[optPBE-vdW] Rb2MnBr4 (Fmmm), +2% uniaxial strain along [001], other dimensions held: max. atomic spin moment m_s = 4.325 μ_B
[r2SCAN] GaO₃V (R3c, rhombohedral), at the lattice parameters of AlGaO₃: max. atomic spin moment m_s = 1.856 μ_B